Si, Se_{Si}-Au_{Si}, charge +1, spin 1, about C3v symmetry, nucleus: Se with 3 Si at 2.42 to 2.43 Å and 1 Au at 2.74 Å, part of the defect, 2.74 Å from the atom with the most spin by DD-PBE0 on HSE06 geometries (remark: the ground state is unsure; the isotropic part lacks core polarization) => A_iso(⁷⁷Se) -13.2 MHz, axial part b of the ⁷⁷Se hyperfine interaction (A∥ = a_iso + 2b) -1.98 MHz